* Cd₄ZnSeTe₄ [I-4m2, no. 119], neutral antisite Cd on the Te sublattice (Cd_{Te}) (next to 2 Cd and 2 Zn), supercell size: 30 atoms, reference: pure elements: DFT (r2SCAN) defect formation energy 3.4 eV
* Ru₂GeSn [P4/mmm, no. 123], neutral antisite Sn on the Ge sublattice (Sn_{Ge}), supercell size: 32 atoms, reference: pure elements: r²SCAN+SOC defect formation energy 0.5 eV
* HfZrCSb [P6₃mc, no. 186], neutral native Sb interstitial (Sbᵢ), supercell size: 32 atoms, reference: pure elements: DFT (r2SCAN) (remark: doubtful: two programs disagree under PBEsol) defect formation energy 7.0 eV
* MgPd₄Sb [C2/m, no. 12], neutral antisite Sb on the Pd sublattice (Sb_{Pd}) (next to 2 Mg, 7 Pd and 3 Sb), supercell size: 36 atoms, reference: pure elements: DFT (PBEsol) defect formation energy 0.5 eV
* USb2O6 [C2/m], neutral O vacancy (next to 1 Sb), 36-atom cell, from the pure elements: r²SCAN+D3(BJ) defect formation energy 4.0 eV
* CaYIr₄ [F-43m, no. 216], neutral antisite Ir on the Y sublattice (Ir_{Y}), supercell size: 24 atoms, reference: pure elements: PET-OMat-S (machine-learned potential) defect formation energy 4.5 eV
* In₂Ga₂BAs₅ [Cm, no. 8], neutral native In interstitial (Inᵢ), supercell size: 50 atoms, reference: pure elements: DFT (LDA) (remark: doubtful: it includes the strain energy of another functional's geometry) defect formation energy 1.2 eV
* PtNiCu₆ [C2/m, no. 12], neutral antisite Ni on the Pt sublattice (Ni_{Pt}), supercell size: 32 atoms, reference: pure elements: DFT (PBEsol) defect formation energy 0.5 eV